We ran LC-ωPBE-D3(BJ)/SMD//B3LYP-D4 on the aqueous cleavage of the Si-Ge bond of SiH(GeH3)2-GeH3 (a cluster model of SiGe) by OH⁻ (3 further explicit waters, etchant at 1 mol/L, associative path) (remark: this method missed its lab check; ωB97M-V's barriers for Ge and SiGe are far above those from measured etch rates) and found that its largest free energy barrier at 25 °C measured from the reactants or any preceding minimum is 64.9 kJ/mol and its log10(k_Eyring/s⁻¹) per bond at 25 °C with 1 mol/L etchant is 1.4.

When Si2Cl6 adsorbed on fluorinated monoclinic HfO2(-111), with 18.3 F per nm² (coverage 0.76 per nm², intact) is calculated with rev-vdW-DF2//r2SCAN+rVV10 (remark: not checked against measurements; the surface is metastable, as it has a lower form), the energy of adsorption, negative when adsorption is favorable is -0.41 eV.

When the aqueous cleavage of the Nb-O bond of NbO(OH)2-ONbO(OH)2 (a cluster model of Nb2O5) by HF with H3O⁺ (3 further explicit waters, etchant at 1 mol/L, its parts already together, an alternative to the lowest path found, a path on which the metal first binds the new group) is calculated with ωB97M-V/SMD//B3LYP-D4 (remark: this method missed its lab check; the metal has fewer neighbors than in many solids, so may react far more easily than its film; the metal may hold too few waters; ωB97M-V's barriers on metals are below measured ones; forms with a further bridge, which can be much lower, were left out), the largest free energy barrier at 25 °C measured from the reactants or any preceding minimum is 53.6 kJ/mol.

We ran optB88-vdW//rev-vdW-DF2 on BH₃ on Ru(101̄5) (remark: the same calculation in rev-vdW-DF2 missed its lab check on binding energies) and found that its harmonic Gibbs free energy of adsorption at 10 Pa and 200 °C is -1.54 eV, its harmonic Gibbs free energy of adsorption at 10 Pa and 300 °C is -1.30 eV and its harmonic Gibbs free energy of adsorption at 10 Pa and 400 °C is -1.05 eV.

When SiMe2(NMe2)2 adsorbed on bare Ti(0001) (molecularly adsorbed at 0.84 per nm²) is calculated with vdW-DF2 (remark: at best metastable, as a reacted form is lower in r2SCAN+rVV10), the length of the shortest adsorbate-to-surface N-Ti bond is 2.43 Å.

When single Mn atom on freestanding 1H-phase WSe₂ monolayer with both Se atoms removed from each of two neighbouring columns (at the top of the penetration barrier) is calculated with r2SCAN+rVV10, the distance from the sheet's mid-plane is 0.18 Å, the Bader charge on the Mn atom is 0.38 e, the Hirshfeld spin moment of Mn is 2.90 Bohr magnetons, the total spin moment M_tot is 1 Bohr magnetons, the distance of closest approach between Mn and W atoms is 2.30 Å and the distance of closest approach between Mn and Se atoms is 2.63 Å.

We ran RPBE//rev-vdW-DF2 on Cu(hfac)2 adsorbed on Al-terminated θ-CuAl2(001) precovered with 0.5 hfac per nm² (1.83 nm² cell, hfac: hexafluoroacetylacetonate) (remark: the same calculation in rev-vdW-DF2 missed its lab check on clean surfaces; an adsorbed state may be short-lived; it may split as it lands) and found that its E_ad (negative = bound) is -2.60 eV and its coverage-induced change in adsorption energy from the clean surface (positive if weaker) is 0.68 eV.

When adsorption structure of HCl on bare, non-hydroxylated β-Ga₂O₃(010) (coverage 0.73 per nm², reacted: split into Cl (on Ga) and H (on O), 1 Cl-H bond opened) is calculated with RPBE-D3//r2SCAN+rVV10 (remark: not checked against measurements; the surface is metastable, as it has a lower form; other products may be lower), the adsorption energy of the reacted state relative to the gas-phase molecule (negative if exothermic) is -2.75 eV.

When an O atom (bonded to 1 In, 1 Ga and 1 Zn; 2.87 Å from the defect) at an O vacancy holding two H (charge 0; as two H on metals; the missing O was bonded to 2 In and 1 Ga; nearest metals Ga at 1.9 Å, In at 2.3 Å, In at 2.3 Å, In at 3.5 Å and Zn at 4.0 Å) in low-density amorphous InGaZnO₄ (4.75 g/cm³) is calculated with LAK on r2SCAN geometries (remark: such values missed their lab check; a learned potential made the glass; the sign means little, as η is near 1), the C_Q (e²qQ/h) of ¹⁷O is -4.37 MHz.

We ran r2SCAN+rVV10 + transition-state theory with a kT/h prefactor on a near-interface V_O at Si(001)/SiO₂, interface model 2 (1.4 Å into the Si from interface 1, total charge 0, reaction: Si-Si + H2 → Si-H + H-Si) (remark: one path at one site in one model; may include a change elsewhere in the stack; not checked against measurements) and found that its log10 k_r (s⁻¹, ZPE-corrected, T = 125 °C) is -8.2 and its log10 k_r (s⁻¹, ZPE-corrected, T = 400 °C) is 0.6.

We ran a collision-limit estimate on CCSD(T)//PBE0-D3(BJ) on the gas-phase reaction POCl3 → PCl3 + O (remark: not checked against measurements) and found that its common logarithm of an upper bound on the high-pressure-limit rate constant in s⁻¹ at 200 °C is -38.2, its common logarithm of an upper bound on the high-pressure-limit rate constant in s⁻¹ at 300 °C is -28.5 and its common logarithm of an upper bound on the high-pressure-limit rate constant in s⁻¹ at 400 °C is -21.6.

When Ta on Mo's site beside an adatom of H in free-standing monolayer 2H-MoTe2 is calculated with r2SCAN+rVV10 (remark: the same atoms are lower as another defect; such values missed their lab check), the acceptor ionization energy (0/−) is 1.41 eV, the (0/−) defect level below the bottom of the conduction band is -0.24 eV and the (0/-1) charge transition level relative to the vacuum level is -3.67 eV.

When an O atom (bonded to 3 In and 1 Zn; 3.34 Å from the defect) at an O vacancy holding one H (charge +1; as H on metal; the missing O was bonded to 1 In, 1 Ga and 1 Zn; nearest metals Zn at 1.8 Å, Ga at 2.0 Å, In at 2.7 Å, Zn at 3.3 Å and Zn at 3.4 Å) in amorphous indium gallium zinc oxide with an atomic ratio of In:Ga:Zn = 5:1:6 is calculated with r2SCAN (remark: such values missed their lab check; a learned potential made the glass; the sign means little, as η is near 1), the C_Q (e²qQ/h) of ¹⁷O is 2.11 MHz and the η (EFG) is 0.93.

When Al1 Ca1 Pt1 [Pnma, no. 62] (r²SCAN meta-GGA geometry, axes labelled c, a, b from longest to shortest) is calculated with r2SCAN, the ⟨v_F⟩ is 5.75 ×10⁵ m/s.

We ran rev-vdW-DF2//r2SCAN+rVV10 on a neutral Ga atom on Si's site in clean antimony-terminated silicon (001) surface, 2×1 (periodic surface cell, 2.36 nm²) (remark: r2SCAN+rVV10 missed its lab check; includes a rearrangement of the surface; its electronic state is in doubt) and found that its energy of the atom in the third layer under a dimer row relative to the ninth layer is 0.11 eV.

When an F atom (in F2Si; bonded to Si; one of 2 alike) of reacted SiF2 (inserted into a surface Si-Si bond) on Si(100)-(2×1) with two H atoms per dimer, one at each end (θ = 0.85 nm⁻²) is calculated with PBEsol ΔSCF on r2SCAN+rVV10 geometries (remark: its lab check passed, but had no case like this; other products may be lower), the BE(F 1s) relative to E_vac of the surface prior to adsorption (single-line experimental calibration) is 690.69 eV.